crystal  space group  system  method  result
Pb2Mg6Se4Te3S  Fmm2  -1% biaxial strain in the (001) plane  CHGNet 0.3.0 (machine-learned potential)  E(ε) − E(0) 0.288 meV per atom; mean in-plane stress σ$_{∥}$ (positive = tensile) -0.143 GPa
Fe4Pt3Ni2  C2/m  -  DFT (PBEsol)  crystallographic density D$_{x}$ 13.63 g/cm^3; mean nearest-neighbor separation 2.552 Å; lattice parameter a 8.312 Å; lattice constant b 3.667 Å; c lattice constant 7.822 Å; conventional-cell β 108.9 deg